{"compound": "tetragonal MgCdS2", "space_group": "P-4m2", "method": "RPA@r²SCAN", "alloy formation enthalpy from the F-43m parent compounds MgS and CdS [meV atom⁻¹]": 7.903}